Simulation summary

Al4Sb3As (P-43m), Na on Al's site, an ordered alloy by r²SCAN+rVV10 => minimum Na–As interatomic distance in charge state -1 2.64 Å, off-centre displacement of the Na atom at charge -1 0.45 Å, minimum Na–As interatomic distance in charge state -2 2.64 Å, off-centre displacement of the Na atom at charge -2 0.40 Å
InAl<sub>3</sub>As<sub>4</sub> (#215), sodium at the indium position (Na<sub>In</sub>), alloy with an ordered atomic arrangement by DD-RSH-CAM (remark: this charge state isn't settled) => minimum Na–As interatomic distance in charge state +1 2.77 Å, off-centre displacement of the Na atom at charge +1 0.07 Å